[r2SCAN] 2H-AgAlO2, T = 300 K: cubic anharmonicity of the forces at classical thermal amplitudes as a percentage of the harmonic term = 15, 4ph percentage of the scattering rate of heat-carrying modes = 12, percentage contribution of tunneling to thermal conductivity = 0.00
[r2SCAN] P2 S6 Te1 [R3] (remark: signs depend on the cell's orientation): second-harmonic generation coefficient d22 = -41.4 pm/V, second-harmonic generation coefficient d33 = 21.6 pm/V, second-harmonic generation coefficient d11 = 2.53 pm/V, second-harmonic generation coefficient d31 = 0.74 pm/V
[r2SCAN] Al2 As1 P1 [P-4m2]: maximum thickness-shear electromechanical coupling coefficient k² = 0.0 %, maximum effective transverse piezoelectric coefficient e_31,f = 0.03 C m⁻², largest energy harvesting figure of merit e_31,f²/ε = 0 GPa
[r2SCAN+rVV10 and HSE06] C4H8Cl3MnN [Cmc2_1] (remark: has imaginary modes): optical dielectric constant = 2.77, RI = 1.66, optical anisotropy Δn = 0.122, R (below E_g) = 0.062, clamped-ion polarisability = 17.6 Å³ per formula unit, maximum polar-mode LO frequency ω_LO = 3390 cm^-1
[r2SCAN+rVV10] NbS2Br2 [C2/m]: root-mean-square displacement of Nb along one axis at 298 K = 0.092 Å, root-mean-square displacement of S along one axis at 298 K = 0.118 Å, root-mean-square displacement of Br along one axis at 298 K = 0.113 Å
[r2SCAN] Ba2 O6 Sc2 Sr1 [I4/mmm] (remark: without LO-TO splitting): ω_max(Γ) = 619 cm^-1
[r2SCAN] AgSnF6 [P-1], at 300 K: median mean free path of heat-carrying phonons = 9.5 nm, median speed of heat-carrying phonons = 2.2 km/s, median lifetime of the phonons responsible for heat conduction = 4.1 ps
[r2SCAN] In1 S1 [R3m]: maximum thickness-shear electromechanical coupling coefficient k² = 36.2 %, maximum effective transverse piezoelectric coefficient e_31,f = 1.29 C m⁻², largest energy harvesting figure of merit e_31,f²/ε = 2.6 GPa